## Nb4V2C3 [C2/m]
DFT (PBE) results
DOS within ~0.4 eV of E_F: 0.597 states/eV per atom

## Sc9Al9S2N16 [P31m], far pair
LAK results
net μ_spin per cell: 2 Bohr magnetons
maximum site-projected spin moment: 0.220 Bohr magnetons

## rock-salt barium selenide(001), film thickness 16.4 Å
HSE06@PBE results
theoretical lowest direct bandgap: 2.685 eV
measured: bulk BaSe (NaCl type, Fm-3m): smallest direct gap = 3.66 eV (single crystal, 2 K, direct gap at X point)

## BiSb3S3Te3 [Cm, monoclinic], 2D slab, layer number N = 1
DFT (LDA) results
remark: doubtful
IP: 5.9 eV